{"compound": "Ba2 Zn1", "space_group": "I4/mmm", "method": "PBEsol", "rigidity modulus [GPa]": 11, "modulus of elasticity [GPa]": 26}
{"compound": "Al1 Zr3", "space_group": "P6_3/mmc", "method": "r²SCAN", "rigidity modulus [GPa]": 48, "modulus of elasticity [GPa]": 125, "experiment": "Al1 Zr3 (L1_2, Pm-3m): Young's modulus 135 GPa"}